Calculated properties

Formula, Symmetry, Case, Method, Remark, Result
BHCl2_ads on molybdenum (111), -, -, rev-vdW-DF2, -, zero-point energy change on adsorption (ΔZPE) -0.01 eV; adsorbate net charge from Bader charge analysis -0.90 e; change in work function due to adsorption of one adsorbate per 1.2 nm² 0.17 eV; highest harmonic vibrational frequency of the adsorbate 2019 cm⁻¹
gas-phase dissociative electron attachment e⁻ + Zn(SMe)2 → Zn(SMe) + SMe⁻, -, -, PBE0-D3(BJ)//ωB97X-D3(BJ), not checked against measurements, thermochemical threshold E_th(0 K) 1.51 eV
C diffusing outward at the Ta(110) surface, -, "1.6 C/nm², most stable site at 2.15–4.3 Å depth → most stable site at depth ≤ 2.15 Å", RPBE + harmonic transition-state theory on rescaled rev-vdW-DF2 geometries and vibrations, -, log₁₀ rate constant (s⁻¹) at 200 °C -7.0; log₁₀ rate constant (s⁻¹) at 300 °C -3.5; log₁₀ rate constant (s⁻¹) at 400 °C -1.0
Si, Fd-3m, "recoiling Si atom, bonded to 4 Si, 144-atom cell at 0 K, kicked about 3° off [311], 32° from pointing at a bonded neighbour, on a line that passes 1.2 Å from the Si atom 2.0 Å ahead, one trajectory after a recoil of 11.9 eV", r²SCAN molecular dynamics, -, time to peak potential energy 79.2 fs; PKA displacement at the potential energy maximum 2.59 Å; minimum Si–Si pair separation r_min attained in the simulation box 1.79 Å
gaseous CrO2(NH2)2, -, name: diamidodioxochromium, ωB97M-V without VV10//ωB97X-D3(BJ), not checked against measurements; a structure keeps a stray imaginary mode, mean static electronic polarizability volume α′ 9.16 Å³
non-crystalline SiO2 with 4.1 surface OH groups per square nanometer, -, "reaction O-H* + AlMe3 → O-AlMe2* + CH4 (AlMe3 = trimethylaluminium) at a full inhibitor layer of acetic acid (bound by AcOH + OH* → C2H3O2* + H2O; 3.4 per nm²), 1.45 nm² of surface per supercell", r²SCAN+rVV10, one patch of a glass that a learned potential made; the slab has a lower form, reacting H–C bond distance at the saddle point 1.33 Å; reacting Al–O bond distance at the saddle point 3.02 Å; reacting O–H bond distance at the saddle point 1.31 Å; reacting Al–C bond distance at the saddle point 2.12 Å
gas-phase electron-impact dissociative ionization RhClBr2 + e⁻ → Br⁺ + RhClBr + 2e⁻, -, -, ωB97M-V//ωB97X-D3(BJ), not checked against measurements; a ground state's spin is unsure, thermochemical threshold E_th(0 K) 13.21 eV
Al(CH3)2F* → Al(CH3)F* + CH3* on Al-terminated γ-TiAl(110), -, -, rev-vdW-DF2, this method puts whole depositions too far uphill, ΔE of reaction with adsorbates at infinite separation 0.03 eV
a free-standing (211) film of 5 cation layers cut from antipolar orthorhombic (Pbca) Hf0.5Zr0.5O2, -, "indexed on a 10.0 × 5.2 × 5.1 Å cell, Hf and Zr in alternate planes, with 8 H2O taken up on each face per 90 Å² cell", r²SCAN+rVV10, not checked against measurements; some molecules are loosely bound and turn easily; sensitive to the arrangement of H, abs. face-to-face vacuum-level offset 0.23 eV
elemental ruthenium (Ru), "P6_3/mmc, No. 194", "under uniaxial strain perpendicular to (10-10), in-plane lattice parameters fixed", r2SCAN, -, "lowest phonon frequency at 9% tensile strain (small-supercell wavevectors, translational modes excluded, negative if imaginary) 2.60 THz; lowest phonon frequency at 12% tensile strain (small-supercell wavevectors, translational modes excluded, negative if imaginary) 1.36 THz"
five-coordinate site of ScF3(100), -, "reaction ScCl2* + F* + HCl(g) → ScCl3* + HF(g) at a top Sc atom (originally bonded to 5 F), periodic surface cell, 1.62 nm² in area", rev-vdW-DF2//r²SCAN+rVV10, not checked against measurements; a state may be metastable, reaction energy of ligand uptake 0.45 eV
amorphous InGaZnO_x (In/Ga/Zn molar ratio 1/1/2), -, "Zn atom (bonded to 4 O; 3.98 Å from the defect) at interstitial H (charge -1; as H on metal; nearest metals Zn at 1.7 Å, Ga at 1.7 Å, Zn at 2.9 Å, Zn at 3.0 Å and In at 3.3 Å)", r2SCAN, such values missed their lab check; a learned potential made the glass; usually not the lowest form at this charge; includes a lasting rearrangement of the glass, QCC C_Q for Zn-67 33.6 MHz; EFG tensor asymmetry 0.18
Ga–O bond cleavage in Ga(OH)F(H2O)-OGa(OH)2(H2O) (a cluster model of Ga2O3) by OH⁻ in aqueous solution, -, "3 additional explicit water molecules, 1 M etchant, hydrolysis", ωB97M-V/SMD//B3LYP-D4, "this method missed its lab check; includes the metal's uptake of water; the metal may hold too few waters; forms with a further bridge, which can be much lower, were left out", ΔG_RC relative to isolated reactants (T = 25 °C) -59.4 kJ/mol; Gibbs free energy of activation for Ga–O bond cleavage at 25 °C relative to the separated reactants -36.6 kJ/mol; Gibbs free energy of the product complex relative to the separated reactants at 25 °C -45.0 kJ/mol
gas-phase dissociative electron attachment e⁻ + AlCpCl2 → AlCl2 + Cp⁻, -, -, B2GP-PLYP-D3(BJ)//ωB97X-D3(BJ), not checked against measurements, thermochemical threshold E_th(0 K) 1.57 eV
clean C54-TiSi2(001) surface, -, "reaction HfCl4 → HfCl3* + Cl* at a full inhibitor layer of acetic acid (bound by AcOH → C2H3O2* + H*; 3.2 per nm²), 1.57 nm² of surface per supercell", optB88-vdW//r²SCAN+rVV10, not checked against measurements; the slab has a lower form, ΔE_rxn (separated reactants → adsorbed products) -1.49 eV
gaseous [LiF]2, -, name: lithium fluoride dimer, ωB97M-V//ωB97X-D3(BJ), -, E(cation//cation) − E(cation//neutral) -1.64 eV
Mn-substituted polar orthorhombic HfO2 with Mn on 6.25% of cation sites and 3.12% of the O sites vacant to compensate it, -, "stress-free, one Hf30Mn2O62 SQS, most favourable unconstrained ferroelectric reversal path identified in a cell of 32 f.u.", PBEsol, not checked against measurements, ferroelectric switching energy barrier 33.8 meV per formula unit
molybdenum monoboride (MoB), "I4_1/amd, No. 141", r²SCAN geometry, PBEsol, -, average Fermi velocity 6.24 ×10⁵ m/s
the aqueous cleavage of the Ge-Ge bond of GeH2F-GeH3 (a cluster model of germanium) by HF2⁻, -, "3 further explicit waters, etchant at 1 mol/L, associative path", ωB97M-V/C-PCM//B3LYP-D4, this method missed its lab check; the change with temperature is unreliable; ωB97M-V's barriers for Ge and SiGe are far above those from measured etch rates, "log10 k (Eyring, per bond, k in s⁻¹, 80 °C, 1 M etchant) -7.3"
"vacancy-compensated In-doped HfO2 in the antipolar Pbca structure, 12.5% In on cation sites, 3.12% V_O on O sites", -, "unstressed, disorder represented by a single Hf28In4O62 quasirandom cell", r²SCAN+rVV10, not checked against measurements, "shortest pseudocubic lattice parameter 5.033 Å; pseudocubic lattice parameter b_pc, with a_pc ≤ b_pc ≤ c_pc 5.047 Å; longest cell edge in the pseudocubic setting 5.229 Å"
Si-Si oxidation step for Si in NH3/H2O2/H2O solution (cluster model: Si(SiH3)(OH)2-SiH3), -, "3 extra explicit H2O, preassociated etchant at 1 mol/L, multistep oxidation", ωB97M-V/SMD//B3LYP-D4, this method missed its lab check, "ΔE‡_elec(gas) contribution to ΔG‡ (25 °C) -30.7 kJ/mol; solvation contribution to the Gibbs free energy of activation (implicit solvent, 25 °C) 7.6 kJ/mol; ΔZPE‡ at 25 °C 13.9 kJ/mol; thermal enthalpy contribution to ΔG‡ at 25 °C -3.0 kJ/mol; ΔG‡ − ΔH‡ at 25 °C (entropic term, −TΔS‡) 62.7 kJ/mol"
amorphous InGaZnO_x (In/Ga/Zn molar ratio 1/3/2), -, "Zn atom (bonded to 4 O; 3.98 Å from the defect) at an O vacancy holding one H (charge -1; as H on metal; the missing O was bonded to 1 In, 1 Ga and 1 Zn; nearest metals Zn at 1.5 Å, Ga at 1.6 Å, In at 2.4 Å, Ga at 3.1 Å and Zn at 3.3 Å)", r2SCAN, "such values missed their lab check; a learned potential made the glass; the structure isn't a minimum in HSE06; metals trap two of the electrons, and in HSE06 such forms are almost never as stable as charge +1", QCC C_Q for Zn-67 13.0 MHz; EFG tensor asymmetry 0.76
ionization equilibrium [CuF(H2O)5]⁺ ⇌ H⁺ + [CuF(OH)(H2O)3] + H2O in aqueous media, -, -, r²SCAN-D4/SMD//B3LYP-D4 with 12 explicit outer waters, the same calculation in ωB97M-V/SMD missed its lab check; the method's mean absolute error on like measurements is 2.6 log units, acidity constant pK_a at 25 °C 3.9
Zr substituting for Hf at the 180° domain wall on (010) in ferroelectric orthorhombic (Pca2_1) Hf0.5Zr0.5O2, -, "Pbca-type DW (tetragonal-mode reversal, no polar-layer shift), alternating (001) cation planes, charge state 0, defect site (0, 0, 0) of the nonpolar parent, 53 Å² of DW per defect", PBEsol on r²SCAN+rVV10 geometries, not checked against measurements, defect–domain-wall binding energy (positive = attractive) 0.001 eV; magnitude of the energy change of the defect from one domain to the other 0.000 eV
zinc-blende Ge0.5Si0.5, -, "substitutional platinum impurity at the silicon site (Pt_Si), ordered cell, neutral defect", r2SCAN, "rough, as its electronic state depends on the k-points", Pt off-site displacement Δr 0.16 Å
zincite (zinc monoxide), -, "substitutional magnesium impurity at the zinc site (Mg_Zn), neutral defect, directionally averaged", PBEsol (partly with r²SCAN force constants) + T-matrix and Boltzmann transport, the same calculation in r2SCAN missed its lab check, critical defect concentration for a 10% drop in κ_L at 300 K 1.1e+20 per cm³
CH2CHNCH2 on the Si-terminated (111) surface of NiSi2, -, -, optB88-vdW//rev-vdW-DF2, the same calculation in rev-vdW-DF2 missed its lab check on binding energies, harmonic free energy of adsorption at 10 Pa and 200 °C -0.53 eV; harmonic free energy of adsorption at 10 Pa and 300 °C -0.24 eV; harmonic free energy of adsorption at 10 Pa and 400 °C 0.05 eV
reaction Rh(acac)(CO)2* + O* → Rh(acac)(CO)* + CO2* on Rh(211), -, acac: acetylacetonate, RPBE//rev-vdW-DF2, this method puts whole depositions too far uphill, ΔE of reaction with adsorbates at infinite separation 0.68 eV
reaction CH3O* → HCHO* + H* on Si-terminated ZrSi2(021) (axes c < a < b), -, -, r²SCAN+rVV10//rev-vdW-DF2, the same calculation in rev-vdW-DF2 missed its lab check, activation energy from the adsorbed reactant 1.74 eV
BaCu4As2, R-3m, r2SCAN structure, HSE06, -, "ballistic-limit conductance per cross-sectional area, current crossing the (0001) plane 0.134 ×10¹⁵ S/m²; ballistic-limit conductance per cross-sectional area, current crossing the (10-10) plane 0.176 ×10¹⁵ S/m²; ballistic-limit conductance per cross-sectional area, current crossing the (11-20) plane 0.175 ×10¹⁵ S/m²; ballistic-limit conductance per cross-sectional area, current crossing the (10-11) plane 0.177 ×10¹⁵ S/m²"
initially clean TiN(100) with 11.2 Cl atoms added per nm², -, "recoil ejection of Cl from the surface, Cl knocked outward at 0° to the surface normal, no atom higher, 1 Cl-Ti bond to the substrate, 0.71 nm² supercell at 0 K", r²SCAN molecular dynamics, not checked against measurements; the fragment may still share charge with the slab where its flight was stopped, estimated outward kinetic energy of the ejected Cl atom after a recoil of 3.312 eV 0.01 eV
a-InGaO (In:Ga = 3:1), -, "O atom (bonded to 2 In and 1 Ga; 3.31 Å from the defect) at an O vacancy (charge +2; the missing O was bonded to 1 In and 2 Ga; nearest metals Ga at 2.1 Å, In at 2.3 Å, Ga at 2.8 Å, In at 3.4 Å and Ga at 3.4 Å)", r2SCAN, "not checked against measurements; a learned potential made the glass; includes a lasting rearrangement of the glass; without the cell's charged background, about 0.2 eV higher per unit of positive charge; with the core hole its sign may differ", initial-state O 1s core-level binding energy shift relative to the O average in the defect-free film 0.54 eV; initial-state O 1s core-level binding energy shift relative to the same atom in the defect-free structure 0.04 eV